First-principles data

Formula, System, Functional, Remark, Result
2H-WSe₂ (P63/mmc) with a substitutional Cl_Se density of 3.2×10²⁰ cm⁻³ (1% of the Se sublattice), "ordered uncharged dopants in a bulk layered crystal, r2SCAN+rVV10-optimized lattice of the undoped material, spin-orbit effects ignored", TASK on r2SCAN+rVV10 geometries, not checked against measurements, "energy change from undoped to doped crystal for the lowest majority-spin sublevel of the conduction band minimum -0.071 eV; spectral weight of the lowest CBM-derived majority-spin level 69 %; dopant-induced energy shift of the second-lowest level arising from conduction-band-edge splitting in the majority-spin channel 0.009 eV; SW of the second-lowest conduction-band-edge sublevel, majority spin 15 %; majority-spin shift of the third-lowest conduction-band-edge sublevel upon doping 0.052 eV; share of spectral weight in the third-lowest sublevel of the split CBM, majority spin 7 %"
2H-WS₂ (P63/mmc) with a substitutional Mn_W density of 7.7×10²⁰ cm⁻³ (4.17% of the W sublattice), "bulk layered crystal, periodic neutral dopants, undoped r2SCAN+rVV10 lattice, site symmetry mm2, no SOC", TASK on r2SCAN+rVV10 geometries, "not checked against measurements; another form is close in energy, and other methods may prefer it", "energy change from undoped to doped crystal for the lowest majority-spin sublevel of the conduction band minimum 0.032 eV; spectral weight of the lowest CBM-derived majority-spin level 64 %; dopant-induced energy shift of the second-lowest level arising from conduction-band-edge splitting in the majority-spin channel 0.197 eV; SW of the second-lowest conduction-band-edge sublevel, majority spin 24 %"
2H-MoTe₂ (P63/mmc) with a substitutional Os_Mo density of 5.4×10²⁰ cm⁻³ (4.17% of the Mo sublattice), "bulk layered crystal, periodic neutral dopants, undoped r2SCAN+rVV10 lattice, site symmetry mm2, no SOC", LAK on r2SCAN+rVV10 geometries, not checked against measurements, ΔE of the lowest split CBM level (doped minus undoped) -0.065 eV; spectral weight of the lowest level of the split conduction band edge 13 %; change in energy on doping of the second-lowest level arising from the conduction band edge splitting 0.016 eV; unfolded spectral weight of the second-lowest component of the split conduction band minimum 64 %; shift of the third-lowest component of the split CBM relative to the undoped CBM 0.194 eV; spectral weight of the third-lowest split conduction-band-edge level 13 %
InAlP₂ (P-4m2) with 6.25% of the P sites occupied by Ge (1.4×10²¹ cm⁻³), "ordered alloy phase, periodic dopants in the neutral charge state, undoped r2SCAN lattice vectors, spin-orbit effects omitted", TASK on r2SCAN geometries, not checked against measurements; its carriers are neither clearly free nor bound, "spin-down (minority) shift on doping of the lowest branch of the split conduction band edge 0.032 eV; spectral weight, lowest split CBM level (minority spin) 48 %; shift due to doping of the second-lowest minority-spin level arising from the splitting of the conduction band minimum (CBM) 0.078 eV; spectral weight of the next-to-lowest minority-spin level formed by the splitting of the bottom of the conduction band 49 %"